Calculated properties

We ran ωB97X-D3(BJ) on gaseous APTES (name: (3-aminopropyl)triethoxysilane) and found that its bond length r(C-Si) is 1.853 Å, its bond length r(Si-O) is 1.637 Å and its bond length r(C-O) is 1.426 Å.